DFT results

When the reaction H2O(g) + H* → OH* + H2(g) (exchange with a surface group; the molecule's H atom bonds to the surface group's H atom, and the rest of the molecule stays on the surface) at a surface Al atom on (11-20) face of AlN, otherwise bare (1.07 nm² supercell) is calculated with r2SCAN+rVV10, the zero-point vibrational energy (ZPVE) correction to the adsorption energy prior to reaction is 0.12 eV and the ΔZPVE from isolated reactants to isolated products is -0.12 eV.

When the etch step (*N)2(*NH)Si(NH2) + HBr(g) → (*N)2(*NH)SiBr + NH3(g) (HBr replacing NH2) on β-Si3N4(0001) surface with 6.0 NH2 and 6.0 NH groups per nm² (1.50 nm² surface cell) is calculated with r2SCAN+rVV10 (remark: a proton is already shared or passed in the adsorbed state), the zero-point energy contribution to the adsorption energy prior to reaction is 0.17 eV.

We ran r2SCAN+rVV10 on the etch step COF2(g) → COF (on 1 O and 1 Zr) + F (on 2 Zr), with the surface's Zr-O and Zr-O formed, and Zr-O parted (COF2 breaking its C-F bond) on bare (001) surface of monoclinic ZrO2 (1.07 nm² surface cell) (remark: the surface is metastable, as it has a lower form) and found that its zero-point energy contribution to the adsorption energy prior to reaction is 0.04 eV and its ZPE correction to the reaction energy (separated reactants → product) is 0.07 eV.

When the ligand transfer F* + Sn(acac)2 → acac* + SnF(acac), which hands acac to a top Al atom (originally bonded to 6 F) on α-AlF3(01-12) at its sixfold site (1.92 nm² cell) is calculated with r2SCAN+rVV10, the zero-point energy contribution to the adsorption energy prior to reaction is 0.02 eV.

We ran r2SCAN+rVV10 on the etch step Cl(g) → Cl (on its neighbour Si), with none of the surface's bonds parted (the first reaction of Cl• near the Si-Si back bond of (*O)(*Si)(*SiCl)SiCl; O inserted in one of its back bonds) on Si(100)-(2×1) slab fully Cl-capped at the dimers, one Cl per dimer atom (1.18 nm² surface cell) (remark: without the halogen atom's spin-orbit coupling) and found that its zero-point energy contribution to the adsorption energy prior to reaction is 0.01 eV.